{"formula": "Hf2 Se6 Zr1", "sg": "P3̄m1, No. 164", "case": "chlorine-for-selenium substitution (site 2 of 3), 1/24 substitution", "xc": "PET-OMat-S (machine-learned potential)", "remark": "doubtful: it includes the strain energy of another functional's geometry", "energy of substitution [eV]": -0.80}
{"formula": "InGaNAs", "sg": "P3m1", "case": "neutral In-on-Ga antisite (next to 1 N), 32-atom cell, from the pure elements", "xc": "DFT (PBEsol)", "remark": "doubtful", "E_f [eV]": 1.12}